Computed values

trigonal Mo2S2SeTe (P3m1, #156), (0001)-plane biaxial strain: +0.5% by LDA => minimum optical phonon frequency ω_min at the Γ point (imaginary modes negative) 28.95 cm^-1
ThTe2I2, sheet by r2SCAN => minimum optical phonon frequency ω_min at the Γ point (imaginary modes negative) 27.90 cm^-1
monoclinic In2AlAs3 (Pm, #6) by MACE-MPA-0 (machine-learned potential) => minimum optical phonon frequency ω_min at the Γ point (imaginary modes negative) 43.00 cm^-1
cubic Si5Ge3 (P-43m, #215), -2.25% [110] uniaxial strain, lateral dimensions fixed by Tersoff (force field) => minimum optical phonon frequency ω_min at the Γ point (imaginary modes negative) 176.7 cm^-1
monoclinic Pt4GeSi3 (Pm, #6) by SevenNet-0 (machine-learned potential) => minimum optical phonon frequency ω_min at the Γ point (imaginary modes negative) -28.40 cm^-1
CoNiAl2 (P4/mmm) by PBEsol => minimum optical phonon frequency ω_min at the Γ point (imaginary modes negative) 187.2 cm^-1
tetragonal Sr5Hg4Al (P4/mmm, #123) by SevenNet-l3i5 (machine-learned potential) => minimum optical phonon frequency ω_min at the Γ point (imaginary modes negative) 22.85 cm^-1
tetragonal Hf3SnS8 (I-42m, #121) by PET-OMAD-S (machine-learned potential) => minimum optical phonon frequency ω_min at the Γ point (imaginary modes negative) 58.69 cm^-1
cubic Cd3ZnS4 (P-43m, #215), (001)-plane biaxial strain: -0.5% by Stillinger-Weber (force field) => minimum optical phonon frequency ω_min at the Γ point (imaginary modes negative) 130.4 cm^-1
rhombohedral Zr3CN (R-3, #148) by PBEsol => minimum optical phonon frequency ω_min at the Γ point (imaginary modes negative) 137.1 cm^-1
monoclinic Sc5In2N7 (C2/m, #12) by SevenNet-0 (machine-learned potential) => minimum optical phonon frequency ω_min at the Γ point (imaginary modes negative) 113.4 cm^-1
B20 CoGe (P213) by RPBE => minimum optical phonon frequency ω_min at the Γ point (imaginary modes negative) 115.5 cm^-1
hcp Ta (P63/mmc, #194) by PBEsol => minimum optical phonon frequency ω_min at the Γ point (imaginary modes negative) -66.31 cm^-1
orthorhombic HfTiW2O10 (Pmm2, #25) by PET-OMat-S (machine-learned potential) => minimum optical phonon frequency ω_min at the Γ point (imaginary modes negative) -325.2 cm^-1
InAl3Sb4 (Amm2), on the lattice of GaAl3Sb4 by PBEsol => minimum optical phonon frequency ω_min at the Γ point (imaginary modes negative) 24.66 cm^-1
cinnabar CdTe (P3221, #154), lattice fixed to that of HgTe by PBEsol => minimum optical phonon frequency ω_min at the Γ point (imaginary modes negative) 17.09 cm^-1
ZrTiTe4, nanosheet, both in-plane lattice constants changed by +2.4% by PBEsol (remark: doubtful) => minimum optical phonon frequency ω_min at the Γ point (imaginary modes negative) -118.6 cm^-1
tetragonal GaIn2SbAs2 (I-4m2, #119) by PBE+D4 => minimum optical phonon frequency ω_min at the Γ point (imaginary modes negative) 34.26 cm^-1
Sc5InN6 (C2/m) by SevenNet-l3i5 (machine-learned potential) => minimum optical phonon frequency ω_min at the Γ point (imaginary modes negative) 123.3 cm^-1
InGaPAs (P3m1) by LDA => minimum optical phonon frequency ω_min at the Γ point (imaginary modes negative) 53.44 cm^-1
Ni2Pd4Ge2Si (Pm) by PET-OMat-S (machine-learned potential) => minimum optical phonon frequency ω_min at the Γ point (imaginary modes negative) 73.93 cm^-1
tetragonal Th2SbN2 (I4/mmm, #139), (001)-plane biaxial strain: -3% by PBEsol => minimum optical phonon frequency ω_min at the Γ point (imaginary modes negative) 75.86 cm^-1
monoclinic NiPS3 (C2/m, #12), +1.5% biaxial strain in (001), no Poisson relaxation by rVV10 => minimum optical phonon frequency ω_min at the Γ point (imaginary modes negative) 103.5 cm^-1
PbTiO3 (R3m) by LDA => minimum optical phonon frequency ω_min at the Γ point (imaginary modes negative) 51.86 cm^-1
SrBi2O6 (P-31m), +1.5% uniaxial strain along [0001] by BLYP => minimum optical phonon frequency ω_min at the Γ point (imaginary modes negative) 69.95 cm^-1
MoCrS4 (P-6m2) by PBE+D3(BJ) => minimum optical phonon frequency ω_min at the Γ point (imaginary modes negative) 37.89 cm^-1
CuAlCr4S8 (F-43m), -0.75% biaxial strain in the (001) plane by CHGNet 0.3.0 (machine-learned potential) => minimum optical phonon frequency ω_min at the Γ point (imaginary modes negative) 88.17 cm^-1
tetragonal V2N (P42/mnm, #136) by PBE => minimum optical phonon frequency ω_min at the Γ point (imaginary modes negative) -103.8 cm^-1
Ga2S2Te (I41md) by PBE => minimum optical phonon frequency ω_min at the Γ point (imaginary modes negative) 45.59 cm^-1, mean electronic dielectric constant ε∞ 6.301, directionally averaged long-wavelength refractive index 2.510, double refraction (ne − no) -0.107
hexagonal TlAlCO (P63mc, #186) by PBEsol => minimum optical phonon frequency ω_min at the Γ point (imaginary modes negative) 29.27 cm^-1
cubic WS3 (Pm-3m, #221), (111)-plane biaxial strain: -1.2% by rev-vdW-DF2 (remark: doubtful) => minimum optical phonon frequency ω_min at the Γ point (imaginary modes negative) 61.01 cm^-1
2H-SiC by AM05 => minimum optical phonon frequency ω_min at the Γ point (imaginary modes negative) 253.0 cm^-1